Calculated properties

layer of (001)-oriented m-HfO2 with an amorphous SiO2 underlayer, Hf atom (bonded to 6 O at 2.03 to 2.15 Å; 2.3 Å from the defect's centre; 6.2 Å into the monoclinic HfO2 from the other interface) at an O vacancy (charge +2; 5.9 Å into the monoclinic HfO2 from the interface) in a stack
functional: HSE06 ΔSCF
remark: atoms' shifts narrowly missed their lab check; one small model of the interface; the frozen core made Hf's shifts 21% too large in test molecules
ΔEB(Hf 4f) relative to the same atom in the defect-free system: 0.51 eV